PBEsol on HSE06 geometries predicts that a P_C-Mg_Si pair in 4H-CSi (P6_3mc) (4H polytype, charge +1, spin 1, on the quasi-cubic site of C and the quasi-cubic site of Si, about Cs symmetry, nucleus: C with 4 Si at 1.87 to 1.90 Å, 2.85 Å from the atom with the most spin, mean of 2 alike) has a ¹³C isotropic hyperfine parameter a_iso of 3.78 MHz, an axial component b of the carbon-13 hyperfine tensor (A∥ = a + 2b) of 2.73 MHz and a net spin within the atom's Voronoi cell of 0.056 electrons.